DFT results

DFT-r2SCAN run on Heusler ZrNi₂Ga (Fm3̄m, No. 225), (110)-oriented surface, 4.3 Å thick layer finished: mean nearest-neighbour distance = 2.469 angstrom, height difference between the highest and lowest nuclei in the film = 2.424 angstrom, separation of the closest pair of atoms = 2.464 angstrom
DFT-r2SCAN run on LaCo₂Pt₃ (Cmmm, No. 65) finished: net magnetization = 0.7 μB per atom
DFT-HSE06 run on NaN3 (R-3m), (10-10) surface, 6.3 Å film finished: mean nearest-neighbour distance = 1.448 angstrom, height difference between the highest and lowest nuclei in the film = 7.482 angstrom, separation of the closest pair of atoms = 1.157 angstrom
DFT (LDA) run on Ni3CuSn3 (Cm), (010) surface, 10.1 Å film finished: density of states N(E) averaged over approximately EF ± 0.2 eV = 0.692 states/eV per atom
DFT-PBEsol run on TaSi₂ (tantalum disilicide) (P3₁12, No. 151) finished: density of states N(E) averaged over approximately EF ± 0.4 eV = 0.307 states/eV per atom
DFT (LDA) run on MgIn₂As₂ (P6₃/mmc, No. 194), (101̄0)-oriented surface, 10.5 Å thick layer finished: workfunction = 4.8 eV
MS-B86bl run on MgZr₃ (Pmmn, No. 59) finished: E_f = 0.0 eV/atom
DFT-r2SCAN run on Sr₃In₂As₄ (C2/m, No. 12) finished: effective mass of electrons = 0.35 m0
DFT-r2SCAN run on MoCoNi₂ (I4/mmm, No. 139), Co_Ni⁰ defect, 36-atom supercell, referenced to the pure elements finished: defect formation enthalpy ΔHf = 0.5 eV
TM run on FeIr₂Rh (I4/mmm, No. 139) finished: density of states N(E) averaged over approximately EF ± 0.2 eV = 0.895 states/eV per atom, Fermi-surface average of vF = 3.984 10⁵ m/s, electron spin polarization in an energy window around EF = -2.30 %, highest spin magnetic moment among all atomic sites = 2.836 μ_B
MS-B86bl run on BaIrSnGe (P4/nmm, No. 129) finished: density of states N(E) averaged over approximately EF ± 0.2 eV = 0.375 states/eV per atom
vdW-DF2 run on KTl₂F₇ (Cmmm, No. 65) (remark: doubtful) finished: hole effective mass (harmonic mean over directions) = 2.333 m0
PBEsol+SOC run on UFeSi (Pnma, No. 62) finished: density of states N(E) averaged over approximately EF ± 0.4 eV = 1.560 states/eV per atom
r²SCAN+rVV10 run on YFeGe₂ (R3̄m, No. 166), Ge_Fe⁰ defect, 32-atom supercell (remark: not the ground state) finished: density of states N(E) averaged over approximately EF ± 0.4 eV = 0.497 states/eV per atom, electron spin polarization in an energy window around EF = -38.42 %, total magnetization of the cell = 11.4 μ_B, highest spin magnetic moment among all atomic sites = 2.326 μ_B
PET-OMAD-S (machine-learned potential) run on Sc4Ti4Si3Ge (I4mm) finished: Voigt–Reuss–Hill shear modulus = 55.36 GPa, E_Hill = 138.8 GPa, highest phonon frequency at q = 0 for the cell used in the calculation = 327.5 1/cm, alloy formation enthalpy from the P4/nmm parent compounds ScTiSi and ScTiGe = 0.612 meV/atom, Poisson's ratio (Voigt–Reuss–Hill average) = 0.254, longitudinal sound velocity vl (polycrystalline) = 6.371 km s⁻¹
DFT-r2SCAN run on Y₃Cu₃Sb₄ (I4̄3d, No. 220), Ge_Sb defect, 1 in every 16 substituted finished: cell length a = 9.553 angstrom, mean dopant-site bond length (CN = 3) = 2.538 angstrom, change in average atomic volume = -0.469 %